First-principles data

At the r2SCAN meta-GGA level, ScNi₂Zn (Fm-3m, No. 225) shows a plasma frequency of 6.14 eV, a square root of the mean-square Fermi velocity of 5.37 ×10⁵ m/s and a ρ·λ of 7.25 ×10⁻¹⁶ Ω m².
At the r2SCAN meta-GGA level, Mg₃Pd (P6₃/mmc, No. 194) (remark: metallic, and in good metals electrons carry most of the heat) shows a bulk-to-shear modulus ratio of 3.26, a P-wave velocity V_P of 4.83 km s⁻¹, a transverse elastic wave velocity v_t of 2.26 km s⁻¹, an average sound velocity of 2.54 km s⁻¹, a characteristic Debye temperature Θ of 281 K and a minimum lattice thermal conductivity κ_min of 0.72 W/m-K.
At the r2SCAN meta-GGA level, Mn₂Fe₃Zn (P4/mmm, No. 123) (remark: metallic, and in good metals electrons carry most of the heat) shows a bulk-to-shear modulus ratio of 2.06, a P-wave velocity V_P of 5.19 km s⁻¹, a transverse elastic wave velocity v_t of 2.82 km s⁻¹, an average sound velocity of 3.14 km s⁻¹, a characteristic Debye temperature Θ of 400 K and a minimum lattice thermal conductivity κ_min of 1.1 W/m-K.
According to r2SCAN+rVV10, C4H4BrN2O3Rb (P21/c) has a shear modulus G of 8.8 GPa, a Young's modulus E of 22.6 GPa, a Poisson's ratio of 0.28, a mass per unit volume of 2.53 g/cc, a K of 15.3 GPa and a universal anisotropic index of 1.2.
According to r2SCAN meta-GGA, AcPuN3 (C2/m) has a cell volume per atom of 15.6 Å³ per atom.
According to r2SCAN meta-GGA, Y2Pd2B2CN (P4mm) has a distance between the nearest boron and nitrogen atoms of 1.41 Å, a distance between the nearest boron and carbon atoms of 1.47 Å, a distance between the nearest palladium and boron atoms of 2.25 Å, a distance between the nearest yttrium and carbon atoms of 2.34 Å and a distance between the nearest yttrium and nitrogen atoms of 2.34 Å.
According to r2SCAN+U, CrPaO₄ (Pbcn, No. 60) has an AFM ordering temperature (T_N) of 10 K, a magnetic transition temperature from mean-field theory (MFT) of 20 K, a Weiss temperature of -15 K, a magnon energy bandwidth of 3.7 meV, a largest spin-wave velocity of 1.2 km s⁻¹ and a minimum spin-wave velocity of 0.80 km s⁻¹.
According to r2SCAN+rVV10, C9H5ClINO (P21/c) has a computed band gap E_g of 3.01 eV.
At the r2SCAN meta-GGA level, CoNiSn4 (P4/mmm) shows a computed band gap E_g of 0.00 eV.
According to r2SCAN meta-GGA, YbSbO₄ (P-1, No. 2) has a cell volume per atom of 12.2 Å³ per atom.
At the r2SCAN meta-GGA level, MgZr2Ga2 (P4/mbm) shows a volume-normalized absorption cross section of a small nanosphere in water (400–700 nm) of 16 μm²/μm³ and a volume-normalized absorption cross section of a small nanosphere in water (700–1350 nm) of 4.1 μm²/μm³.
At the r2SCAN+rVV10 level, Sr₃Al₂Bi₄ (C2/c, No. 15) shows an n-type DOS effective mass of 0.53 mₑ, an electron effective density of states (Nc) at 300 K of 9.8e+18 cm⁻³, an energy difference between the first and second conduction bands of 0.14 eV, a valence-band hole effective mass of 0.19 mₑ, a hole density-of-states effective mass of 0.24 mₑ and an effective DOS N_v (T = 300 K) of 3e+18 cm⁻³.
According to r2SCAN meta-GGA, BaRhZnGa₂ (P4/mmm, No. 123) has a zz component of the Zn electric-field-gradient tensor in its principal axis system of -13.4 ×10²¹ V/m², a η_Q(Zn) of 0.00, an unsigned quadrupole coupling constant (QCC) of Zn of 39.4 MHz, a highest NQR transition frequency for Zn of 11.8 MHz, a zz component of the Ga electric-field-gradient tensor in its principal axis system of -18.9 ×10²¹ V/m² and a η_Q(Ga) of 0.12.
According to r2SCAN+U shifted to the HSE06 gap, BaCuNiF₇ (C2, No. 5) has a refractive index along the b axis at 589 nm of 1.80, a RI (589 nm, ⊥ bc plane) of 1.95 and a refractive index n_c at 589 nm of 2.29.
According to r2SCAN meta-GGA, MgAgZn₂ (I-4m2, No. 119) has a CIE L* of 90, a CIELAB a* (+ red, − green) of -1, a yellowness (b*) of 1 and a C* of 1.
According to r2SCAN meta-GGA, BaPdAlSi₂ (I-4m2, No. 119) has a CIE L* of 76, a CIELAB a* (+ red, − green) of -3, a yellowness (b*) of 1 and a C* of 3.